First-principles data

Within r2SCAN+D3(BJ), the (100) face of BaSi (barium monosilicide) (space group #63) (7.4 Å film) (remark: doubtful: it includes the strain energy of another functional's geometry) is found to have a surface energy γ of 1.03 J m-2.
Within PET-OMat-S (machine-learned potential), an arsenic dopant on a silicon site (As_Si) (next to 2 Co, 2 Ni and 6 Si) in CoNi3Si8 (space group #65) (1 in 16) is found to have a substitution energy of 0.94 eV.